Crystal & Functional & Cell parameter a [Å] & ρ [g/cm3] & ⟨d$_{NN}$⟩ [Å] & observed \\
\hline
B2 MgY & DFT (PBEsol) & 3.757 & 3.545 & 3.254 & a = 3.76 Å (CsCl type) \\